{"formula": "3C-SiC", "sg": "F4̄3m", "case": "ruthenium replacing silicon, charge state q = 0", "xc": "PBEsol (partly with r²SCAN force constants) + T-matrix and Boltzmann transport", "remark": "the same calculation in r2SCAN missed its lab check; may not be converged in the phonon mesh; rough, as it's largely extrapolated to long waves; from a small supercell, whose images affect the defect strongly", "lattice thermal conductivity at 300 K for a defect concentration of 1 × 10²¹ cm⁻³ [W/m-K]": 71.2}
{"formula": "zinc-blende ZnSe", "sg": "F-43m", "xc": "PBEsol (partly with r²SCAN force constants) + Boltzmann transport (3- and 4-phonon scattering)", "remark": "only informally compared with measurements", "κph at 300 K for monoisotopic material [W/m-K]": 19.1}
{"formula": "diamond cubic Si", "sg": "Fd3̄m", "case": "hydrogen on a lattice site, charge state +1, H relaxed off-center, resembling an interstitial–vacancy pair, free-carrier scattering neglected", "xc": "PBEsol (partly with r²SCAN force constants) + T-matrix and Boltzmann transport", "remark": "the same calculation in r2SCAN missed its lab check on dopants that give free carriers; from a small supercell, whose images affect the defect strongly; rough, as an atom is too loosely held to be harmonic; sensitive to a small gap between the defect's levels", "lattice thermal conductivity κL (300 K, 1e17 defects/cm³) [W/m-K]": 127, "lattice thermal conductivity (LTC) with 1 × 10^18 defects/cm^3 at T = 300 K [W/m-K]": 113, "300 K lattice thermal conductivity at a defect density of 1E19 cm-3 [W/m-K]": 75.8, "lattice thermal conductivity κL (300 K, 1e20 defects/cm³) [W/m-K]": 29.6}
{"formula": "α-Ge", "case": "nitrogen on a lattice site, defects of charge -1, ignoring scattering from mobile carriers", "xc": "PBEsol (partly with r²SCAN force constants) + T-matrix and Boltzmann transport", "remark": "the same calculation in r2SCAN missed its lab check on dopants that give free carriers; from a small supercell, whose images affect the defect strongly; the host's gap nearly or wholly closes in this functional; the force constants are rough", "lattice thermal conductivity κL (300 K, 1e17 defects/cm³) [W/m-K]": 49.9, "lattice thermal conductivity (LTC) with 1 × 10^18 defects/cm^3 at T = 300 K [W/m-K]": 49.7, "300 K lattice thermal conductivity at a defect density of 1E19 cm-3 [W/m-K]": 48.0, "lattice thermal conductivity κL (300 K, 1e20 defects/cm³) [W/m-K]": 37.6, "lattice thermal conductivity at 300 K for a defect concentration of 1 × 10²¹ cm⁻³ [W/m-K]": 17.3}